Calculated properties

A surface O atom (bonded to Si, and to Si of the adsorbate; 0.4 Å below the adsorbate-free surface's top heavy atom; one of 2 alike) beside the adsorbed product of the step O-H* + O-SiPh(OMe)2* → (O)2SiPh(OMe)* + MeOH (earlier: SiPh(OMe)3 binds at O-H and loses OMe as MeOH) on amorphous SiO2 with 4.1 OH per nm² (coverage 0.69 per nm²) was studied in r2SCAN ΔSCF on r2SCAN+rVV10 geometries (remark: its lab check passed, but had no case like this; one small patch, and a learned potential made the glass; the surface is metastable, as it has a lower form; the product may have lower forms), where its core-level O 1s binding energy (from the vacuum level of the adsorbate-free surface, calibrated to one measured line) equals 538.12 eV, its core-level O 1s binding-energy shift (relative to the substrate's own line) equals -0.08 eV, its initial-state part of the O 1s shift (relative to the substrate's own line) equals -0.06 eV and its final-state (screening) part of the O 1s shift (relative to the substrate's own line) equals -0.02 eV.
A surface O atom (bonded to H and Hf, and to Si of the adsorbate; 0.6 Å above the adsorbate-free surface's top heavy atom) beside reacted SiMe3Cl (split into C3H9Si (on O) and Cl (on Hf)) on monoclinic HfO₂(1̄11) hydroxylated to 2.3 bridged and 2.3 terminal OH groups/nm² (θ = 0.76 nm⁻²) was studied in HSE06 ΔSCF on r2SCAN+rVV10 geometries (remark: its lab check passed, but had no case like this; other products may be lower), where its core-level O 1s binding energy (from the vacuum level of the adsorbate-free surface, calibrated to one measured line) equals 538.17 eV and its core-level O 1s binding-energy shift (relative to the substrate's own line) equals 2.98 eV.